An In atom (with a share of the trapped electrons; neighbours O at 2.14, 2.18 and 2.24 Å; nearest metal Zn at 2.94 Å; 2.59 Å from the defect) at interstitial H (charge -1; as a hydroxyl; nearest metals Zn at 2.4 Å, In at 2.6 Å, In at 2.6 Å, Zn at 2.8 Å and In at 3.2 Å) in InGaZnO4 in the amorphous phase was studied in HSE06 ΔSCF on r2SCAN geometries (remark: not checked against measurements; a learned potential made the glass; it may ionize in a larger cell; metals trap two of the electrons, and in HSE06 such forms are almost never as stable as charge +1; includes a lasting rearrangement of the glass; without the cell's charged background, about 0.2 eV higher per unit of positive charge), where its In 3d core-level binding energy shift relative to the In average in the defect-free film equals -1.04 eV.
An In atom (with a share of the trapped electrons; neighbours O at 2.05, 2.10, 2.24 and 2.38 Å; nearest metal In at 2.89 Å; 2.71 Å from the defect) at interstitial H (charge -1; as a hydroxyl; nearest metals In at 2.7 Å, In at 2.7 Å, In at 2.8 Å, In at 3.0 Å and In at 3.1 Å) in amorphous In2O3 was studied in LAK ΔSCF on r2SCAN geometries (remark: not checked against measurements; a learned potential made the glass; it may ionize in a larger cell; metals trap two of the electrons, and in HSE06 such forms are almost never as stable as charge +1; without the cell's charged background, about 0.2 eV higher per unit of positive charge), where its In 3d core-level binding energy shift relative to the In average in the defect-free film equals -0.34 eV.
Within HSE06 ΔSCF on r2SCAN geometries, an In atom (neighbours O at 2.09, 2.09, 2.16, 2.18 and 2.28 Å; nearest metal In at 3.36 Å; 2.5 Å from the defect) at an O vacancy (charge +2; the missing O was bonded to 3 In; nearest metals In at 2.3 Å, In at 2.3 Å, In at 2.5 Å, In at 3.1 Å and In at 3.2 Å) in amorphous oxide with a metal composition of In:Ga:Zn = 10:1:1 (remark: not checked against measurements; a learned potential made the glass; without the cell's charged background, about 0.2 eV higher per unit of positive charge) is found to have an In 3d core-level binding energy shift relative to the In average in the defect-free film of 0.47 eV.